{"compound": "reaction SiHCl3* → SiHCl2* + Cl* on Si-terminated NbSi2(10-12) precovered with 7.8 CH3 per nm²", "system": "1.53 nm² cell", "method": "harmonic transition-state theory on r2SCAN+rVV10//rev-vdW-DF2", "remark": "the same calculation in rev-vdW-DF2 missed its lab check on clean surfaces' barriers; the surface itself rearranges; the barrier may be too high, as the path starts above the reactants' lowest state; the layer rearranges into a higher form than its reference, and a lower one may exist; may include a further rebuilding of the surface; the barrier may be too low, as DFT didn't follow the whole path", "200 °C forward rate constant, log10(k/s⁻¹)": -15.9, "300 °C forward rate constant, log10(k/s⁻¹)": -10.9, "400 °C forward rate constant, log10(k/s⁻¹)": -7.4, "log10 of the reverse rate constant in s⁻¹ at 300 °C, per site at unit coverages": -10.7}
{"compound": "*RuHF4 + *H → *RuF4 + *H2 on the mixed Al/Ru-terminated RuAl(110) surface", "method": "harmonic transition-state theory on r2SCAN+rVV10//rev-vdW-DF2", "remark": "the same calculation in rev-vdW-DF2 missed its lab check on barriers; only an estimate, as no saddle converged; the slab's lower magnetic state isn't used", "log10(k_f/s⁻¹) at 200 °C, per site at unit coverages": 0.3, "log10(k_f/s⁻¹) at 300 °C, per site at unit coverages": 2.6, "log10(k_f/s⁻¹) at 400 °C, per site at unit coverages": 4.3}
{"compound": "the reaction MoBr4* → MoBr3* + Br* on Mo(110) precovered with 3.6 C2H5 per nm²", "system": "1.12 nm² cell", "method": "harmonic transition-state theory on r2SCAN+rVV10//rev-vdW-DF2", "remark": "the same calculation in rev-vdW-DF2 missed its lab check on clean surfaces' barriers; an adsorbed state may be short-lived; the saddle has no imaginary mode on a rigid slab; an earlier saddle may be higher; may be too fast, as any rise to the separated fragments isn't counted; further bonds break past the saddle", "200 °C forward rate constant, log10(k/s⁻¹)": 9.0, "300 °C forward rate constant, log10(k/s⁻¹)": 9.7, "400 °C forward rate constant, log10(k/s⁻¹)": 10.1}
{"compound": "the reaction Hf(CH3O)(MeCp)2(CH3)(NH2)* → Hf(CH3O)(MeCp)2(CH3)* + NH2* on Hf/N-terminated HfN(100)", "method": "harmonic transition-state theory on optB88-vdW//rev-vdW-DF2", "remark": "the same calculation in rev-vdW-DF2 missed its lab check on barriers", "200 °C forward rate constant, log10(k/s⁻¹)": 0.5, "300 °C forward rate constant, log10(k/s⁻¹)": 2.6, "400 °C forward rate constant, log10(k/s⁻¹)": 4.1, "log10 of the reverse rate constant in s⁻¹ at 300 °C, per site at unit coverages": -1.0}
{"compound": "reaction Al(N(CH3)2)3* → Al(N(CH3)2)2* + N(CH3)2* on Al-terminated θ-CuAl2(001) precovered with 2.2 hfac per nm²", "system": "1.83 nm² cell, hfac: hexafluoroacetylacetonate", "method": "harmonic transition-state theory on rev-vdW-DF2", "remark": "this method missed its lab check on clean surfaces' barriers; the surface itself rearranges; the layer rearranges into a higher form than its reference, and a lower one may exist; the layer has a lower arrangement that the search missed; the search may have missed a lower arrangement of the layer; may be too fast, as any rise to the separated fragments isn't counted", "200 °C forward rate constant, log10(k/s⁻¹)": -5.2, "300 °C forward rate constant, log10(k/s⁻¹)": -2.1, "400 °C forward rate constant, log10(k/s⁻¹)": 0.0}
{"compound": "reaction Ru(EtCp)2* → Ru(cyclo[C(CH2CH3)CCHCHCH])(EtCp)* + H* on Ru(10-15) precovered with 1.2 (EtCp) per nm²", "system": "1.69 nm² cell", "method": "harmonic transition-state theory on optB88-vdW//rev-vdW-DF2", "remark": "the same calculation in rev-vdW-DF2 missed its lab check on clean surfaces' barriers; an adsorbate's ring lies on the surface, and has nearly left its metal; an adsorbed state may be short-lived; may be too fast, as any rise to the separated fragments isn't counted", "200 °C forward rate constant, log10(k/s⁻¹)": 7.9, "300 °C forward rate constant, log10(k/s⁻¹)": 8.7, "400 °C forward rate constant, log10(k/s⁻¹)": 9.3}
{"compound": "reaction SiH2I2* → SiHI2* + H* on Si-terminated NiSi2(111) precovered with 5.2 CH2CHCH2 per nm²", "system": "1.15 nm² cell", "method": "harmonic transition-state theory on optB88-vdW//rev-vdW-DF2", "remark": "the same calculation in rev-vdW-DF2 missed its lab check on clean surfaces' barriers; the surface itself rearranges; the layer has a lower arrangement that the search missed; the search may have missed a lower arrangement of the layer; the barrier may be too low, as DFT didn't follow the whole path", "200 °C forward rate constant, log10(k/s⁻¹)": -0.2, "300 °C forward rate constant, log10(k/s⁻¹)": 2.1, "400 °C forward rate constant, log10(k/s⁻¹)": 3.7}
{"compound": "the reaction CH3* → CH2* + H* on Al-terminated NiAl(100)", "method": "harmonic transition-state theory on r2SCAN+rVV10//rev-vdW-DF2", "remark": "the same calculation in rev-vdW-DF2 missed its lab check on barriers", "200 °C forward rate constant, log10(k/s⁻¹)": -0.9, "300 °C forward rate constant, log10(k/s⁻¹)": 1.4, "400 °C forward rate constant, log10(k/s⁻¹)": 2.9, "log10 of the reverse rate constant in s⁻¹ at 300 °C, per site at unit coverages": -0.1}
{"compound": "dissociation of adsorbed CH3CH2CH2CH3 into adsorbed CH3CH2CH2CH2 and H on Rh(100)", "method": "harmonic transition-state theory on RPBE//rev-vdW-DF2", "remark": "the reactant is unbound in this method, so this means little", "200 °C forward rate constant, log10(k/s⁻¹)": 6.0, "300 °C forward rate constant, log10(k/s⁻¹)": 7.1, "400 °C forward rate constant, log10(k/s⁻¹)": 7.8}
{"compound": "the reaction CH3CH(CH3)OH* → CH3CH(CH3)O* + H* on Ir(111) precovered with 2.5 Me-amd per nm²", "system": "1.61 nm² cell, Me-amd: N,N'-dimethylacetamidinate", "method": "harmonic transition-state theory on RPBE//rev-vdW-DF2", "remark": "may be too fast, as any rise to the separated fragments isn't counted; the reactant is unbound in this method, so this means little", "200 °C forward rate constant, log10(k/s⁻¹)": 1.9, "300 °C forward rate constant, log10(k/s⁻¹)": 3.6, "400 °C forward rate constant, log10(k/s⁻¹)": 4.8}
{"compound": "reaction Co(iPr-amd)2* → Co(CH3CH(CH2)NC(CH3)NCH(CH3)CH3)(iPr-amd)* + H* on Co/Si-terminated CoSi(100) precovered with 2.6 CH3 per nm²", "system": "1.56 nm² cell, iPr-amd: N,N'-diisopropylacetamidinate", "method": "harmonic transition-state theory on RPBE//rev-vdW-DF2", "remark": "a bond is so stretched that an adsorbate may be little more than its pieces; may be too fast, as any rise to the separated fragments isn't counted; may be bound too weakly, as this method favours another spin; the reactant is unbound in this method, so this means little", "200 °C forward rate constant, log10(k/s⁻¹)": 2.2, "300 °C forward rate constant, log10(k/s⁻¹)": 4.1, "400 °C forward rate constant, log10(k/s⁻¹)": 5.5}
{"compound": "reaction AlI3* → AlI2* + I* on Al-terminated Al3Ta(110) precovered with 3.6 N(CH3)2 per nm²", "system": "1.4 nm² cell", "method": "harmonic transition-state theory on r2SCAN+rVV10//rev-vdW-DF2", "remark": "the same calculation in rev-vdW-DF2 missed its lab check on clean surfaces' barriers; the layer rearranges into a higher form than its reference, and a lower one may exist; it may split as it lands; no saddle, and the path may rise further; may be too fast, as any rise to the separated fragments isn't counted", "200 °C forward rate constant, log10(k/s⁻¹)": 2.1, "300 °C forward rate constant, log10(k/s⁻¹)": 3.9, "400 °C forward rate constant, log10(k/s⁻¹)": 5.1}
{"compound": "N(CH3)2 loss from adsorbed Al(N(CH3)2)(EtCp) to give Al(EtCp)* + N(CH3)2* on Al/Co-terminated CoAl(110)", "method": "harmonic transition-state theory on r2SCAN+rVV10//rev-vdW-DF2", "remark": "the same calculation in rev-vdW-DF2 missed its lab check on barriers; an adsorbate's ring lies on the surface, and has nearly left its metal; the slab's lower magnetic state isn't used", "200 °C forward rate constant, log10(k/s⁻¹)": 1.5, "300 °C forward rate constant, log10(k/s⁻¹)": 3.6, "400 °C forward rate constant, log10(k/s⁻¹)": 5.0}
{"compound": "N(CH3)2(ads) → CH3NCH2(ads) + H(ads) on Mo3Si(110) (Si termination, N precoverage 14.8 nm⁻²)", "system": "1.35 nm² cell", "method": "harmonic transition-state theory on rev-vdW-DF2", "remark": "this method missed its lab check on clean surfaces' barriers; the surface itself rearranges; the layer rearranges into a lower form than its reference; the layer has a lower arrangement that the search missed; counts from the reactant's rearranged layer; may include a further rebuilding of the surface", "200 °C forward rate constant, log10(k/s⁻¹)": 1.6, "300 °C forward rate constant, log10(k/s⁻¹)": 3.5, "400 °C forward rate constant, log10(k/s⁻¹)": 4.8}
{"compound": "dissociation of SiCl4* into SiCl3* and Cl* on the Si-terminated (112) surface of tetragonal WSi2 precovered with 8.0 Cl atoms/nm²", "system": "1.24 nm² cell", "method": "harmonic transition-state theory on RPBE//rev-vdW-DF2", "remark": "the surface itself rearranges; the layer has a lower arrangement that the search missed; the barrier may be too high, as the path starts above the reactants' lowest state; the layer rearranges into a higher form than its reference, and a lower one may exist; may include a further rebuilding of the surface; may be too fast, as any rise to the separated fragments isn't counted; the reactant is unbound in this method, so this means little", "200 °C forward rate constant, log10(k/s⁻¹)": -36.5, "300 °C forward rate constant, log10(k/s⁻¹)": -28.1, "400 °C forward rate constant, log10(k/s⁻¹)": -22.2}
{"compound": "surface reaction CH3CCHC(CH2)O* → CH2CCHC(CH2)O* + H* over η2-CuAl(001) (Al/Cu termination, b < c < a setting)", "method": "harmonic transition-state theory on rev-vdW-DF2", "remark": "this method missed its lab check on barriers", "200 °C forward rate constant, log10(k/s⁻¹)": -0.7, "300 °C forward rate constant, log10(k/s⁻¹)": 1.5, "400 °C forward rate constant, log10(k/s⁻¹)": 3.1, "log10 of the reverse rate constant in s⁻¹ at 300 °C, per site at unit coverages": 4.2}
{"compound": "the reaction CH3CHCH2* → CH3CCH2* + H* on Si/Ti-terminated Ti5Si3(0001)", "method": "harmonic transition-state theory on RPBE//rev-vdW-DF2", "remark": "the program warned about an electronic state", "200 °C forward rate constant, log10(k/s⁻¹)": 4.4, "300 °C forward rate constant, log10(k/s⁻¹)": 5.8, "400 °C forward rate constant, log10(k/s⁻¹)": 6.9, "log10 of the reverse rate constant in s⁻¹ at 300 °C, per site at unit coverages": -2.4, "log10 of the reaction probability per gas-surface collision at 300 °C": -4.3}
{"compound": "Si3H8* → SiH3SiHSiH3* + H* on Ni/Si-terminated NiSi(111) with 1.9 (EtCp) per nm² already adsorbed", "system": "1.54 nm² cell", "method": "harmonic transition-state theory on rev-vdW-DF2", "remark": "this method missed its lab check on clean surfaces' barriers", "200 °C forward rate constant, log10(k/s⁻¹)": 12.3, "300 °C forward rate constant, log10(k/s⁻¹)": 12.3, "400 °C forward rate constant, log10(k/s⁻¹)": 12.3, "log10 of the reverse rate constant in s⁻¹ at 300 °C, per site at unit coverages": 1.1, "common logarithm of the reaction probability per surface collision from the gas phase at 300 °C, layer blocking not included": -0.2}
{"compound": "H atom transfer from adsorbed CH3CH2CHC to the Al-terminated Ni2Al3(10-11) surface, leaving CH3CHCHC*", "method": "harmonic transition-state theory on RPBE//rev-vdW-DF2", "200 °C forward rate constant, log10(k/s⁻¹)": 2.6, "300 °C forward rate constant, log10(k/s⁻¹)": 4.4, "400 °C forward rate constant, log10(k/s⁻¹)": 5.7, "log10 of the reverse rate constant in s⁻¹ at 300 °C, per site at unit coverages": 2.1}
{"compound": "MoO2Br2* → MoO2Br* + Br* on Cl-precovered, Si-terminated tetragonal MoSi2(112) (8.1 Cl/nm²)", "system": "1.24 nm² cell", "method": "harmonic transition-state theory on r2SCAN+rVV10//rev-vdW-DF2", "remark": "the same calculation in rev-vdW-DF2 missed its lab check on clean surfaces' barriers; the surface itself rearranges; an adsorbed state may be short-lived; the layer has a lower arrangement that the search missed; the barrier may be far too high, as the path may not begin at the reactant's lowest pose; the saddle has no imaginary mode on a rigid slab; the layer rearranges into a higher form than its reference, and a lower one may exist; may include a further rebuilding of the surface; may be too fast, as any rise to the separated fragments isn't counted", "200 °C forward rate constant, log10(k/s⁻¹)": -8.4, "300 °C forward rate constant, log10(k/s⁻¹)": -5.0, "400 °C forward rate constant, log10(k/s⁻¹)": -2.6}
{"compound": "elementary step CH3CH(CH3)CH3* → CH3CH(CH2)CH3* + H* on D0₂₃-type ZrAl3(110) with Al termination", "method": "harmonic transition-state theory on RPBE//rev-vdW-DF2", "remark": "the reactant is unbound in this method, so this means little", "200 °C forward rate constant, log10(k/s⁻¹)": -3.1, "300 °C forward rate constant, log10(k/s⁻¹)": -0.5, "400 °C forward rate constant, log10(k/s⁻¹)": 1.3}
{"compound": "AlH(CH3)2* → AlH(CH3)* + CH3* over Al3Sc(111) terminated by Al and Sc, cyclopentadienyl precoverage 3.0 nm⁻²", "system": "2.03 nm² cell", "method": "harmonic transition-state theory on optB88-vdW//rev-vdW-DF2", "remark": "the same calculation in rev-vdW-DF2 missed its lab check on clean surfaces' barriers; the surface itself rearranges; may include a further rebuilding of the surface", "200 °C forward rate constant, log10(k/s⁻¹)": 3.7, "300 °C forward rate constant, log10(k/s⁻¹)": 5.2, "400 °C forward rate constant, log10(k/s⁻¹)": 6.2, "log10 of the reverse rate constant in s⁻¹ at 300 °C, per site at unit coverages": 4.1, "common logarithm of the reaction probability per surface collision from the gas phase at 300 °C, layer blocking not included": -1.3}
{"compound": "the reaction Ni(cyclo[CCHCHCHCH])* → Ni* + cyclo[CCHCHCHCH]* on Ni-terminated δ-Ni2Si(100) (axes b < a < c)", "method": "harmonic transition-state theory on RPBE//rev-vdW-DF2", "remark": "an adsorbate's ring lies on the surface, and has nearly left its metal; the saddle has no imaginary mode on a rigid slab", "200 °C forward rate constant, log10(k/s⁻¹)": 5.5, "300 °C forward rate constant, log10(k/s⁻¹)": 6.7, "400 °C forward rate constant, log10(k/s⁻¹)": 7.6}
{"compound": "elementary step SiH2Cl2* → SiHCl2* + H* on RuSi(110) (CsCl structure, Ru/Si termination) precovered with 14.4 Si nm⁻²", "system": "0.97 nm² cell", "method": "harmonic transition-state theory on optB88-vdW//rev-vdW-DF2", "remark": "the same calculation in rev-vdW-DF2 missed its lab check on clean surfaces' barriers", "200 °C forward rate constant, log10(k/s⁻¹)": 4.7, "300 °C forward rate constant, log10(k/s⁻¹)": 5.9, "400 °C forward rate constant, log10(k/s⁻¹)": 6.9, "log10 of the reaction probability per gas-surface collision at 300 °C": -6.0}